Computed values

Within DFT-r2SCAN, Tl₂Pb₂O₃ (P2₁/c, #14) is found to have a density of 9.24 g/cm³, an energy above competing phases of 63 meV/atom and a cohesive energy of 3.55 eV/atom.